{"compound": "Ni4BiAs3P4", "space_group": "P1", "method": "GGA-PBEsol", "formation energy [eV per atom]": -0.28}
{"compound": "wurtzite MgO", "space_group": "P63mc", "method": "GGA-PBE", "formation energy [eV per atom]": -2.66, "observed": "MgO (Fm-3m): formation enthalpy = -601.6 kJ/mol, or -3.118 eV/atom"}
{"compound": "WTa2S6", "space_group": "Cm", "system": "freestanding sheet, 1-layer-thick film", "method": "PBE+D3(BJ)", "formation energy [eV per atom]": -0.98}
{"compound": "CoPt3Si4", "space_group": "Cm", "method": "MS2", "remark": "doubtful: it includes the strain energy of another functional's geometry", "formation energy [eV per atom]": -0.55}
{"compound": "Ru2CuAl", "space_group": "Pmn21", "method": "MACE-MPA-0 (machine-learned potential)", "formation energy [eV per atom]": -0.13}
{"compound": "spinel zinc indate", "space_group": "Fd-3m", "method": "SevenNet-l3i5 (machine-learned potential)", "formation energy [eV per atom]": -1.52}
{"compound": "IrZr2", "space_group": "I4/mcm", "method": "GGA-PBEsol", "formation energy [eV per atom]": -0.68}
{"compound": "LiBa3N", "space_group": "P63/mmc", "method": "AM05", "formation energy [eV per atom]": -0.41}
{"compound": "FeCo2", "space_group": "P-3m1", "method": "GGA-PBE", "formation energy [eV per atom]": 0.04}
{"compound": "In4SbAs2P", "space_group": "P-42m", "method": "LAK", "formation energy [eV per atom]": -0.39}
{"compound": "AlIn3Sb2Bi2", "space_group": "Fmm2", "system": "freestanding sheet, 1-layer-thick film", "method": "vdW-DF2", "remark": "doubtful: it includes the strain energy of another functional's geometry", "formation energy [eV per atom]": 0.27}
{"compound": "TaNbTe8", "space_group": "P422", "method": "r²SCAN", "remark": "doubtful: it includes the strain energy of another functional's geometry", "formation energy [eV per atom]": -0.30}
{"compound": "IrCuAl2", "space_group": "P63mc", "method": "revPBE", "remark": "doubtful: it includes the strain energy of another functional's geometry", "formation energy [eV per atom]": -0.51}
{"compound": "Al4CuRh", "space_group": "I422", "method": "GGA-PBE", "remark": "doubtful: it includes the strain energy of another functional's geometry", "formation energy [eV per atom]": -0.42}
{"compound": "In3Sn2", "space_group": "C2/m", "method": "GGA-PBE", "formation energy [eV per atom]": 0.02}
{"compound": "SnTiS2Se2", "space_group": "Pm", "method": "BLYP", "remark": "doubtful: it includes the strain energy of another functional's geometry", "formation energy [eV per atom]": -0.66}
{"compound": "Ti3SrBa2O9", "space_group": "P-3m1", "method": "GGA-PBEsol", "remark": "doubtful: it includes the strain energy of another functional's geometry", "formation energy [eV per atom]": -3.19}
{"compound": "diiron trioxide", "space_group": "R-3c", "method": "GGA-PBEsol", "formation energy [eV per atom]": -1.32, "observed": "Fe2O3 (hematite, R-3c): formation enthalpy = -196.5 kcal/mol (298 K)"}
{"compound": "glaserite-type NaK3Se2O8", "space_group": "P-3m1", "method": "GGA-PBEsol", "formation energy [eV per atom]": -1.45}
{"compound": "NaAgSc2Te2Se2", "space_group": "P4/mmm", "method": "LDA", "formation energy [eV per atom]": -1.04}
{"compound": "Mg8CaSr3", "space_group": "P3m1", "method": "MACE-MPA-0 (machine-learned potential)", "formation energy [eV per atom]": -0.10}
{"compound": "arsenopyrite iron arsenide sulfide", "method": "GGA-PBEsol", "formation energy [eV per atom]": -0.61}
{"compound": "Ir3RuO8", "space_group": "C2/m", "method": "MACE-MPA-0 (machine-learned potential)", "formation energy [eV per atom]": -1.00}
{"compound": "Sc2BiN3", "space_group": "Immm", "method": "GGA-PBE", "formation energy [eV per atom]": -0.88}
{"compound": "TiPtSi2", "space_group": "Pmn21", "method": "r²SCAN", "formation energy [eV per atom]": -0.57}
{"compound": "ScYN2", "space_group": "Pmmn", "method": "GGA-PBE", "formation energy [eV per atom]": -1.77}
{"compound": "CsCl-type PdMg", "space_group": "Pm-3m", "method": "GGA-PBE", "formation energy [eV per atom]": -0.73}
{"compound": "Ga6In2Se5S3", "space_group": "P3m1", "method": "LDA", "remark": "doubtful: it includes the strain energy of another functional's geometry", "formation energy [eV per atom]": -0.55}
{"compound": "potassium bismuthate", "space_group": "R-3c", "method": "GGA-PBE", "remark": "doubtful: it includes the strain energy of another functional's geometry", "formation energy [eV per atom]": -1.08}
{"compound": "Mg2SnZn3S3Se3", "space_group": "P31m", "method": "r2SCAN+D3(BJ)-ATM", "remark": "doubtful: it includes the strain energy of another functional's geometry", "formation energy [eV per atom]": -0.92}
{"compound": "NbTaCr2Se8", "space_group": "Pm", "method": "rev-vdW-DF2", "formation energy [eV per atom]": -0.63}
{"compound": "Ru3Pt", "space_group": "Imm2", "method": "GGA-PBE", "remark": "doubtful: it includes the strain energy of another functional's geometry", "formation energy [eV per atom]": 0.07}